crystal & symmetry & case & functional & remark & result \\
\hline
P occupying Al sites at the coincidence-lattice interface of NiAl(110) against Ta-terminated TaN(0001) (WC structure) & - & Γ = 1/1.51 atoms/nm², 13:20 interface supercell, twisted by 16.1°, TaN lattice strained 1.5% and -0.6% & DFT-r2SCAN & this method missed its lab check; an idealized interface, with no sites tried inside the TaN; the host has moments that may be an artifact; the conductor would break within itself first & Rice-Wang change in cleavage work per impurity atom (negative when embrittling), impurity left on the NiAl side of the cleaved interface 0.56 eV; W$_{sep}$(segregated) − W$_{sep}$(clean) per unit area, solute on the NiAl fracture surface 0.06 J/m^2 \\
the reaction CCHCHCHCHC* → CCHCHCHCC* + H* on Ir(111) & - & - & harmonic transition-state theory on optB88-vdW//rev-vdW-DF2 & the same calculation in rev-vdW-DF2 missed its lab check on barriers & log10(k$_{1}$/s⁻¹), forward step, T = 200 °C -0.5; log10(k$_{1}$/s⁻¹), forward step, T = 300 °C 2.1; log10(k$_{1}$/s⁻¹), forward step, T = 400 °C 4.0; log10 of the backward rate constant in site⁻¹ s⁻¹ at 300 °C and unit coverages 3.0 \\
gaseous GeF3I & - & name: trifluoroiodogermane & ωB97X-D3(BJ) & - & germanium–fluorine distance (centre to ligand) 1.708 Å; r(Ge-I) 2.422 Å; F–Ge–F angle 107 °; angle subtended at Ge by F and I 112 ° \\
the gas-phase dissociative ionization e⁻ + Mo(NCMe)2 → Mo(NCMe) + MeCN⁺ + 2 e⁻ & - & NCMe: acetonitrile & r2SCAN-D4//ωB97X-D3(BJ) & not checked against measurements; an electronic state is unsure & 0 K thermochemical limit for the reaction 12.06 eV \\
4H-SiC & - & V$_{Si}$–H$_{i}$, 4H polytype, charge -2, spin 1/2, on the quasi-cubic site of Si, about C1 symmetry, nucleus: C with 4 Si at 1.88 to 1.90 Å, 2.91 Å from the atom with the most spin & PBEsol on HSE06 geometries & - & carbon-13 contact hyperfine coupling 14.9 MHz; ¹³C anisotropic hyperfine parameter b (A∥ = a + 2b) 4.26 MHz; local spin population from Voronoi analysis 0.041 electrons \\
one Cl atom replacing one O atom in amorphous In-Ga-Zn oxide (In:Ga:Zn atomic ratio 1:1:2) & - & charge +1, as a chloride ion, with Cl bonded to Zn at 2.34 Å, In at 2.55 Å, Zn at 2.57 Å & DFT-r2SCAN & a learned potential made the glass & highest harmonic wavenumber of the defect with the host atoms frozen 250 1/cm; Bader effective charge of that Cl -0.64 e \\
the gas-phase dissociation Ir(acac)(chd)⁺ → Ir(chd)⁺ + acac & - & acac: acetylacetonato, chd: 1,3-cyclohexadiene & ωB97M-V//ωB97X-D3(BJ) & not checked against measurements & D(0 K) 4.40 eV \\
monoclinic ZrO2 & P21/c & F on O's site next to N on O's site, in its lowest form at each charge & DFT-r2SCAN & the pair may not be bound; the supercell may bias an open shell's anisotropy; not checked against measurements & ∂E^f/∂ε$_{biax}$, (001) plane, tensile ε > 0, q = +3, E$_{F}$ = VBM -13 meV/%; dE_f/dε (uniaxial stress ∥ [100], tensile ε > 0, q = +3, E$_{F}$ = E$_{VBM}$) 39 meV/% \\
gaseous [AlBr3]2 & - & name: aluminium tribromide dimer & B2GP-PLYP-D3(BJ)//ωB97X-D3(BJ) & not checked against measurements & EA_v 0.20 eV; adiabatic electron affinity EA_ad (anion undergoes rearrangement) 1.83 eV; anion VDE (rearranged anion structure) 4.65 eV \\
thermal ALD of TiAl on Al-terminated γ-TiAl(110) from Ti(N(CH3)2)2Cl2, then AlI3, then H2 & - & doses: 10 Pa for 2 s then 100 Pa for 10 s then 100 Pa for 10 s, with 5 s purges & a mean-field microkinetic model on optB88-vdW//rev-vdW-DF2 (worse than guessing on published processes) & this model missed its lab check; growth from the precursor alone may be false; the model has no sink for the precursor's carbon, so any that stays limits growth; saturation is unsure, as dense layers rebuild the surface; no growth of TiAl, with solid TiC favoured; that may be false, as this functional puts deposition too far uphill; not yet steady & net GPC (Al, 100 °C) 0.011 atoms/nm²; net GPC (Ti, 100 °C) -0.0084 atoms/nm²; net GPC (Al, 200 °C) -0.013 atoms/nm²; net GPC (Ti, 200 °C) -0.013 atoms/nm² \\
α-MoSi2 & I4/mmm & Pt on Mo's site & DFT-PBEsol & not checked against measurements & ΔE^f (hydrostatic, ΔV/V$_{0}$ = -1.5%) 50 meV; ΔE^f (hydrostatic, ΔV/V$_{0}$ = +1.5%) -51 meV; strain-induced change in formation energy, (001) biaxial strain of -2% 164 meV; strain-induced change in formation energy, (001) biaxial strain of +2% -232 meV; formation energy change ΔE$_{form}$ (uniaxial stress ∥ [100], -1% strain) 25 meV; formation energy change ΔE$_{form}$ (uniaxial stress ∥ [100], +1% strain) -49 meV \\
dissociative attachment process e + IrClBr → Cl + IrBr⁻ in the gas phase & - & - & ωB97M-V//ωB97X-D3(BJ) & not checked against measurements; a ground state's spin is unsure & 0 K thermochemical limit for the reaction 2.04 eV \\
two-layer HfSe$_{2}$ with antiparallel alignment and atomic planes ordered AbC AcB from bottom to top & - & out-of-plane pressure of 8 GPa, stacking labeled bottom to top, anions in uppercase & r2SCAN+rVV10 & not checked against measurements & valence-band maximum (VBM) at Γ vs. vacuum above the slab -5.848 eV; layer-resolved VBM weight (layer 1, numbered bottom to top) 61 %; layer-resolved VBM weight (layer 2, numbered bottom to top) 39 %; CBM at M vs. vacuum (top surface) -4.949 eV; layer-resolved CBM weight (layer 1, numbered bottom to top) 34 %; layer-resolved CBM weight (layer 2, numbered bottom to top) 66 % \\
hydroxylated MgO(111), with 13.1 bridging OH per nm² & - & band of the antisymmetric Si-C stretch of CH3 bonded to Si (mixed with the rock of CH3 bonded to Si; one mode per cell) at the reacting site after the step O-H* + SiMe3(NMe2) → O-SiMe3* + HNMe2, slab model with a cell area of 0.9 nm² & DFT-PBEsol & not checked against measurements; the product may have lower forms & integrated IR absorption intensity per cell, polarised along the surface normal 0.0 km/mol \\
SiH$_{4}$ on NH-terminated TiN(111), with 1 ML NH in the next-layer N sites & - & adsorbed without dissociation, 1.08/nm² & RPA@PBEsol//r2SCAN+rVV10 & not checked against measurements; an idealized termination & adsorbate binding energy E$_{b}$ (more negative = stronger binding) -0.16 eV \\
Si$_{2}$N$_{2}$O & Cmc2$_{1}$, No. 36 & V$_{N}$–H$_{i}$, charge -1, spin 1/2, about C1 symmetry, nucleus: Si with 1 O at 1.63 Å and 3 N at 1.72 to 1.73 Å, 3.13 Å from the atom with the most spin & DD-PBE0 on HSE06 geometries & this charge is never the stable one & local spin population from Voronoi analysis 0.015 electrons \\
O-site F dopant in low-density a-InGaZnO$_{4}$ (4.75 g/cc) & - & O site with initial bond lengths O–Ga 1.84 and 2.02 Å, O–In 2.25 Å, O–Zn 2.35 Å, Fermi level at the CBM, chemical potentials from ½F$_{2}$ and ½O$_{2}$ & DFT-HSE06 & a learned potential made the glass; not checked against measurements; one site in one model; includes a lasting rearrangement of the glass & formation energy in charge state -1 0.27 eV \\
Ti & P6$_{3}$/mmc, No. 194 & N trapped at a vacancy, nitrogen uptake from gaseous N$_{2}$ at a site bordered by 6 Ti, counting the cost of creating the vacancy & DFT-r2SCAN & not checked against measurements; a site further from the vacancy may bind it more & solution energy without ZPE correction -1.77 eV; dissolution energy including zero-point vibrational energy -1.75 eV \\
Si DB backed by three C atoms near the 4H-SiC(0001)/Al$_{2}$O$_{3}$ interface & - & 0.9 Å into the 4H-SiC from interface 1, the Si face, (0001), of 4H-SiC against Al2O3, total charge +1, reaction: Si-H + H on an anion → bare Si + H2 & DFT-r2SCAN & one path at one site in one model; the end was held apart, and is no minimum; the H2 is bound to the site; the same calculation in HSE06 missed its lab check & energy of the final state relative to the neutral dangling bond alone, H2 in the gas and a hole at the valence edge of 4H-SiC -1.01 eV \\
PdAl & P213 & randomly placed Al vacancies, 6.2 per 100 lattice sites, or 12% of the Al sites & r2SCAN on PBEsol geometries & - & density of states at the Fermi level 0.34 states/(eV atom) \\
the reaction Si(CH3)(OC(CH3)(CHC(CH3)(O)))* → SiOC(CH3)(CHC(CH3)(O))* + CH3* on Ru(0001) & - & - & RPBE//rev-vdW-DF2 & not checked against measurements & ΔE$_{rxn}$ (species adsorbed separately) 0.60 eV \\
Σ31 (7-32)[11-2] symmetric tilt grain boundary in fcc Cu & - & - & DFT-r2SCAN & a lower structure may exist & min. Cu-Cu interatomic distance, d$_{min}$ 2.28 Å \\
amorphous Ga$_{2}$O$_{3}$ (a-Ga$_{2}$O$_{3}$) & - & O atom (neighbours Ga at 1.84 Å (which has 4 O), Ga at 1.88 Å (4 O), Ga at 1.95 Å (5 O); 2.58 Å from the defect) at interstitial H (charge -1; as H on metal; nearest metals Ga at 1.6 Å, Ga at 2.5 Å, Ga at 2.6 Å, Ga at 2.8 Å and Ga at 3.7 Å) & r2SCAN ΔSCF & not checked against measurements; a learned potential made the glass; usually not the lowest form at this charge; includes a lasting rearrangement of the glass; without the cell's charged background, about 0.2 eV higher per unit of positive charge & ΔE$_{B}$(O 1s) with respect to the pristine-film O average 0.14 eV \\
Si$_{27}$C$_{18}$O$_{45}$H$_{54}$ model of porous organosilicate glass (SiCOH) with two methyls for every three silicon atoms & - & reaction Si-CH3 + H2 → Si-H + CH4 of one molecule with one Si-CH3 bond, for one representative 1.84 Å Si–C bond, attacked Si coordinated by 3 O and 1 C, leaving C by 3 H and 1 Si, at 111°, 111° and 111° to the breaking bond & rev-vdW-DF2 on r2SCAN+rVV10 geometries & the same calculation in r2SCAN+rVV10 missed its lab check on reaction energies; the glass is a bond-switching model & E(reacted glass) + E(gas-phase by-product) − E(pristine glass) − E(gas-phase reactant) 0.03 eV \\